Computed values

Compound	Symmetry	Case	Method	Remark	DOS near EF (about ±0.2 eV) [states/eV per atom]	Near-EF spin polarization [%]
Fe₅Co₄Ni	R3̄m	ε_biax = +1.5% in the (0001) plane	PBEsol	doubtful: the average over energy may be far from the value at the Fermi level itself, and can even change the other way	1.021	-70.87